Computed values

At the PBE0-D3(BJ)//ωB97X-D3(BJ) level, the gas-phase dissociative ionization e⁻ + HfCl2(NMe2)2 → HfCl2(NMe2) + NMe2⁺ + 2 e⁻ (remark: not checked against measurements; a ground state's spin is unsure; the ion is taken intact, though it has a lower isomer) shows a thermochemical threshold at 0 K of 12.70 eV.
According to RPBE on rescaled rev-vdW-DF2 geometries, the θ-CuAl2(001) slab with one Ni atom substituted at the Cu site 3.5 Å below its Al-terminated surface (remark: the same calculation in rev-vdW-DF2 missed its lab check on pure metals) has a substitution energy relative to bulk Cu and ferromagnetic bulk Ni of -1.00 eV.
At the DFT (PBEsol) level, polar orthorhombic (Pca21) ZrO2 with uncompensated vacancies on 3.12% of the O sites ((111) film at +2% biaxial strain, Zr32O62 cell, single domain, axis 1 the long one and 3 along the polarization as counted from fluorite) (remark: not checked against measurements) shows a piezoelectric constant e33 of -1.82 C/m², a piezoelectric constant e31 of -2.01 C/m², a piezoelectric constant e32 of -1.89 C/m², a piezoelectric constant e15 of -0.36 C/m² and a piezoelectric constant e24 of 0.79 C/m².
According to optB88-vdW//r²SCAN+rVV10, the reaction [C5H7O2]* + Ru(tmm)(CO)3 → [C5H7O2]Ru(tmm)(CO)2* + CO (Ru(tmm)(CO)3 = tricarbonyl(trimethylenemethane)ruthenium) at a full inhibitor layer of acetylacetone (enol) (bound by Hacac + OH* → C5H7O2* + H2O; 2.8 per nm²), less one molecule per cell, on wurtzite CoO(0001) with 5.7 bridging OH per nm² (a model of cobalt's native oxide) (1.40 nm² cell) (remark: not checked against measurements; other bonds change too; this method nearly closes the oxide's gap) has a reaction energy from the separated reactants to the adsorbed products of 1.04 eV and a reaction energy to the fully separated products, referenced to the separated reactants of 1.29 eV.